HSE predicts that BaMnB₂O₅ (space group P2₁/c) has a calculated minimum vertical gap between the valence and conduction bands of 4.30 eV. HSE predicts that Ag₂Cr₂TiS₆ (space group P3̄1m) has a calculated minimum vertical gap between the valence and conduction bands of 1.48 eV. HSE predicts that C15H13ClN2O2 (space group P-1) has a calculated minimum vertical gap between the valence and conduction bands of 3.51 eV and a calculated band gap including spin-orbit coupling of 3.46 eV. HSE gives C₁₂H₁₂CoN₁₀O₂ (space group Aea2) a calculated minimum vertical gap between the valence and conduction bands of 3.92 eV. HSE predicts that Sr₂SmCu₂GaO₇ (space group Ima2) (remark: 4f levels left out) has a calculated minimum vertical gap between the valence and conduction bands of 3.35 eV. HSE gives Na₂VAs₂ (space group Ibam) a calculated minimum vertical gap between the valence and conduction bands of 0.97 eV. HSE predicts that CdC₆O₄Cl₂·3H₂O (space group C2/c) has a calculated minimum vertical gap between the valence and conduction bands of 2.25 eV and a calculated band gap including spin-orbit coupling of 2.11 eV. HSE gives K₃Tl₃SnBr₈ (space group R3̄m) a calculated minimum vertical gap between the valence and conduction bands of 3.73 eV, a calculated band gap including spin-orbit coupling of 3.53 eV and a calculated spin-orbit-corrected direct band-gap energy of 3.58 eV.